Calculated properties

formula & symmetry & theory & remark & mixing energy relative to CuGaO2 and CuInO2 in the R-3m structure [meV atom⁻¹] \\
\hline
Cu3 Ga2 In1 O6 & No. 12 & DFT (LDA) & doubtful: it includes the strain energy of another functional's geometry & 15.07 \\